First-principles data

r²SCAN+rVV10 predicts that a top Al atom (originally bonded to 3 O and 3 F) carrying 3 Me2amd (the surface has 3 F fewer; Me2amd = N,N'-dimethylacetamidinate) on fluorinated α-Al2O3(0001), with 15.3 F per nm² (1.37 nm² cell) (remark: a state may be metastable) has a Bader atomic charge of Al of 2.55 e, a Q_Bader(ligands, total) of -2.48 e, a displacement of the Al atom toward the vacuum of 4.70 Å and a number of surface atoms still bonded to the Al atom of 0.0.
r²SCAN+rVV10 gives a top Al atom (originally bonded to 5 F) carrying 2 NH3 on alpha-AlF3 (01-12), 5-fold coordinated site (lateral cell area of 1.92 nm²) (remark: a state may be metastable) a Bader atomic charge of Al of 2.62 e, a Q_Bader(ligands, total) of 0.07 e, a displacement of the Al atom toward the vacuum of 0.21 Å, a shortest Al-surface bond distance, d_min of 1.77 Å and a number of surface atoms still bonded to the Al atom of 4.
DFT (r2SCAN) predicts that interstitial Al in HfZrO4 (P-1) (an ordered alloy) has a Bader charge of the Al atom in charge state +3 of 2.56 e and a Bader charge of the Al atom in charge state +1 of 1.76 e.